First-principles data

## HfCo3Si2 (C2/m), (100)-oriented surface
PET-MAD results
adsorption energy of whole H2O by a learned potential, which relaxed the structures: -1.04 eV

## rock-salt scandium(III) nitride, (100)-oriented surface
PET-MAD results
adsorption energy of whole H2O by a learned potential, which relaxed the structures: -0.76 eV